Calculated properties

antipolar orthorhombic (Pbca) Hf0.75Zr0.25O2 with Ge on 6.25% of the cation sites (stress-free, one quasi-random Hf23Zr7Ge2O64 cell) was studied in r2SCAN meta-GGA (remark: not checked against measurements), where its shortest edge of the pseudocubic cell equals 5.009 Å, its middle edge of the pseudocubic cell equals 5.056 Å and its longest edge of the pseudocubic cell equals 5.207 Å. Within HSE06-D3(BJ)//r2SCAN+rVV10, the reaction H(g) + F* → HF(g) (abstraction by a radical) at a surface C atom on (111) surface of diamond covered with hydrogen except at the reaction site (neighbouring C site occupied by H, cell area 0.88 nm²) (remark: not checked against measurements) is found to have an adsorption energy before reaction (negative if bound) of -0.01 eV, a reaction energy (from the separated reactants to the separated products) of -0.89 eV, a reaction energy (from the separated reactants to the adsorbed products, before desorption) of -0.90 eV and a desorption energy of the gaseous product of 0.02 eV. Within ωB97M-V//r2SCAN+rVV10, the ligand transfer F* + SiCl2(CH3)2 → Cl* + SiFCl(CH3)2, which hands Cl to a top Al atom (originally bonded to 5 F) on surface site with coordination number 5 on α-AlF3(01-12) (in-plane supercell area: 1.92 nm2) (remark: not checked against measurements) is found to have an energy of the most strongly bound state found (relative to the separated reactants) of -1.72 eV. The etch step (*O)SiCl3 + HCl(g) + H2O(g) → *OH + H2O(g) + SiCl4(g) (HCl breaking the last Si-O back bond, with H2O as the proton's relay; once the site has reacted with 2 HCl) on (101)-oriented α-cristobalite SiO2 with 4.9 single surface silanol groups per square nanometer (lateral cell size: 1.63 nm²) was studied in r2SCAN+rVV10 (remark: a proton is already shared or passed in the adsorbed state; other bonds change too; the saddle covers only a later part of the step; the saddle covers only part of the step), where its zero-point correction to the activation barrier (from the adsorbed state) equals -0.06 eV. Within r2SCAN on PBEsol geometries, randomly placed Zn atoms on Ta sites in Ta (Im-3m) (6.0 per 100 lattice sites) is found to have a rough share of the projected density of states at the Fermi level (on Ta) of 99 % and a rough share of the projected density of states at the Fermi level (on Zn) of 1 %. The band of the twist of CH2 bonded to C and three Mo (mixed with the rock of CH3 bonded to C; antisymmetric deformation of CH3 bonded to C; one mode per cell) at the reacting site before the step Et* + H* → C2H6 (earlier: C2H6 dissociates at a bond to H) on adsorbate-free Mo(110) (slab model with a cell area of 1.1 nm²) was studied in r2SCAN+rVV10 (remark: not checked against measurements), where its infrared intensity (per cell, field normal to the surface) equals 0.3 km/mol. A free-standing 4.03 nm thick (110) film of AlOs (#221) (number of atomic layers N = 19) was studied in PBEsol on rescaled r2SCAN geometries (remark: this method missed its lab check on elements' work functions), where its work function equals 4.97 eV. Within HSE06-D3//r2SCAN+rVV10, SiMe3(NMe2) adsorbed on bare tetragonal SrTiO3(001), TiO2-ended (coverage 0.83 per nm², reacted: split into SiC4H12N (on O and Ti) and CH3 (on Ti), 1 Si-C bond opened) (remark: not checked against measurements; the real surface's reconstruction is left out; other products may be lower) is found to have a reactive adsorption energy from the gas (negative if exothermic) of -1.97 eV. A C atom (in C8H25HfN4; bonded to 3 H and N; one of 8 alike) of reacted Hf(NMe2)4 (turned into C8H25HfN4 (with H from the slab, on N and O)) on HfO2(001) (monoclinic, aminated, 3.8 bridging NH2 + 3.8 bridging OH per nm²) (areal coverage of 0.95 per square nanometer) was studied in PBEsol ΔSCF on r2SCAN+rVV10 geometries (remark: not checked against measurements; the surface is metastable, as it has a lower form; other products may be lower), where its core-level C 1s binding-energy shift (relative to C bonded to 3 H and N in gaseous Hf(NMe2)4, a mean over 8 such atoms) equals -1.35 eV. Within HSE06 ΔSCF, a C atom (bonded to 3 Si at 1.88 to 1.91 Å and 1 P at 1.89 Å; bonded to the added P; 1.3 Å into the 4H-SiC from the interface at the Si face (0001) of 4H-SiC) at a C dangling bond (backed by three C, a C on a Si site of the top layer) with P in place of the C (charge 0; 0.6 Å into the 4H-SiC from the interface at the Si face (0001) of 4H-SiC) in a stack of model 4 of the polar SiO2/4H-SiC interfaces (remark: atoms' shifts narrowly missed their lab check; one small model of the interface) is found to have a core-level C 1s binding-energy shift (relative to the mean line inside the 4H-SiC without the defect) of 0.42 eV. Within rev-vdW-DF2, cleavage of hydrogen from surface-bound CH3N(CH3)CH2CH2, with CH3N(CH3)CHCH2 and H both staying adsorbed, on Ni2Al3(10-11) terminated by aluminum (remark: this method missed its lab check; the barrier may be too low, as DFT didn't follow the whole path) is found to have an activation barrier from the adsorbed reactant of 1.32 eV. the reaction Si3H8* → SiH3SiHSiH3* + H* on Si-terminated PtSi(011) (axes b < a < c) precovered with 4.4 PF3 per nm² (periodic surface cell of 1.58 square nanometres) was studied in harmonic transition-state theory on RPBE//rev-vdW-DF2 (remark: the layer has a lower arrangement that the search missed; the search may have missed a lower arrangement of the layer; may be too fast, as any rise to the separated fragments isn't counted), where its log10 of the reaction probability per collision from the gas (300 °C, if the layer doesn't block it) equals -17.5. Within r2SCAN+rVV10, the reaction SnCl4(g) → SnCl3* + Cl* (dissociative adsorption; SnCl3 goes to the Sn atom and Cl to the Ge atom) at neighbouring atoms of two dimers in one row (bare Ge and bare Sn) on otherwise H-covered Ge(001)-2×1 (2.56 nm² cell) is found to have a zero-point correction to the reaction energy (from the separated reactants to the product) of 0.03 eV. The band of the Si-N stretch of NH2 bonded to Si (3 modes per cell) at the reacting site before the step N-H* + Ru(EtCp)(dmpd) → N-Ru(EtCp)* + Hdmpd (dmpd = 2,4-dimethylpentadienyl) on β-Si3N4(0001) with 6.0 NH2/nm² and 6.0 NH/nm² (slab model with a cell area of 1.5 nm²) was studied in rev-vdW-DF2 (remark: not checked against measurements), where its infrared intensity (per cell, field normal to the surface) equals 61 km/mol. A Hf atom (bonded to 5 O at 1.97 to 2.11 Å; 6.0 Å from the defect's centre; 0.8 Å into the amorphous HfO2 from the interface) at interstitial H (charge +1; 1.9 Å into the amorphous Al2O3 from the interface) in a stack of amorphous HfO2 on an amorphous Al2O3 substrate was studied in r2SCAN ΔSCF on HSE06 geometries (remark: atoms' shifts narrowly missed their lab check; one small model of the interface; the frozen core made Hf's shifts 21% too large in test molecules), where its core-level Hf 4f binding-energy shift (relative to the mean line inside the amorphous HfO2 without the defect) equals 0.17 eV. Within r2SCAN meta-GGA, F interstitial near the amorphous Al2O3/amorphous InGaZnO4 interface (z = 0.2 Å into a-Al2O3 (z = 0 at interface 1), nearest bonded atoms 2 Al at q = +1 and 3 Al at q = -1) (remark: one site in one model; includes a wider rearrangement of the stack; involves a charge at which the stack's own anions bond to each other; the defect moves or rebonds away from this site; the same calculation in HSE06 missed its lab check) is found to have an effective correlation energy U (charge 0) of -0.12 eV. the product complex of the gas-phase reaction Ru(C2H5)Cp(CO)2 + SiH(OSiH3)3 → RuH(C2H5)(CO)2 + Si(OSiH3)3(cyclo[CHCHCHCHCH]) (singlet; second reactant: a molecular model of a hydride; surface modeled: silica) was studied in ωB97X-D3(BJ), where its Si-C distance (bond that the reaction forms) equals 1.86 Å and its Si-C Mayer bond order (bond that the reaction forms) equals 1.05. Within optB88-vdW//rev-vdW-DF2, CHCHCH* on Ir(100) (remark: the same calculation in rev-vdW-DF2 missed its lab check) is found to have a formation energy (against CH4(g) and H2(g)) of 1.67 eV. Within DD-PBE0 on HSE06 geometries, Al on Zr's site next to N on O's site in monoclinic ZrO2 (P21/c) (charge +3, spin 1/2, on the O site with 3 Zr at a mean 2.09 Å, about C1 symmetry) is found to have a net spin on all the Al atoms of 0.01 electrons, a net spin on all the N atoms of 0.55 electrons, a net spin on all the O atoms of 0.40 electrons and a net spin on all the Zr atoms of 0.04 electrons. A vacant silicon site complexed with boron replacing carbon (Va_Si–B_C) in 4H-silicon carbide (#186) (hh configuration (C at an h site, Si at an h site), magnetic moment 0 μB in charge state +1 and 1 μB in charge state 0) was studied in DD-r2SCAN (remark: one charge is never the lowest (negative U); the same atoms are lower as another defect; the spin is unsure; it has rearranged away from the named sites), where its mass-weighted displacement ΔQ between the charge states (+1/0) equals 1.65 amu^½ Å and its largest displacement of an atom between the charge states (+1/0) equals 0.19 Å. a 3-atom Sn cluster on monolayer MoTe2 (lowest form found, unreacted with the surface) was studied in rev-vdW-DF2 (remark: the same calculation in r2SCAN+rVV10 missed its lab check), where its binding energy per atom against isolated adatoms (positive if bound) equals 1.18 eV and its energy to detach one atom as an isolated adatom equals 1.81 eV. Within r2SCAN meta-GGA, an O atom (of a hydroxyl; neighbours Ga at 2.10 Å (which has 5 O), In at 2.14 Å (5 O), In at 2.33 Å (6 O); H at 0.973 Å; 0.97 Å from the defect) at interstitial H (charge -1; as a hydroxyl; nearest metals Ga at 2.6 Å, In at 2.7 Å, In at 2.8 Å, In at 3.0 Å and In at 3.4 Å) in amorphous indium gallium zinc oxide with an atomic ratio of In:Ga:Zn = 3:2:1 (remark: such values missed their lab check; a learned potential made the glass; it may ionize in a larger cell; metals trap two of the electrons, and in HSE06 such forms are almost never as stable as charge +1) is found to have a quadrupole coupling C_Q of ¹⁷O of -6.52 MHz and a field-gradient asymmetry η of 0.46. Within r2SCAN meta-GGA, an O atom (bonded to 2 In and 2 Zn; 2.70 Å from the defect) at interstitial H (charge -1; as a hydroxyl; nearest metals Zn at 2.4 Å, In at 2.5 Å, Zn at 2.6 Å, In at 2.8 Å and In at 3.1 Å) in amorphous In-Zn-O with In:Zn = 2:1 (remark: not checked against measurements; a learned potential made the glass; metals trap two of the electrons, and in HSE06 such forms are almost never as stable as charge +1; includes a lasting rearrangement of the glass; without the cell's charged background, about 0.2 eV higher per unit of positive charge; with the core hole its sign may differ) is found to have an initial-state O 1s binding-energy shift (relative to its element's mean in the defect-free film) of -0.19 eV and an initial-state O 1s binding-energy shift (relative to the same atom without the defect) of 0.03 eV. tetragonal (P42/nmc) HfO2 with La on 6.25% of the cation sites and compensating vacancies on 1.56% of the O sites, with the dopants filling adjacent cation planes in turn, normal to the polar phase's b axis (stress-free, Hf30La2O63 cell) was studied in r2SCAN+rVV10 (remark: the tetragonal cell is distorted, and is tetragonal only on average), where its volume per cation site equals 33.71 Å³.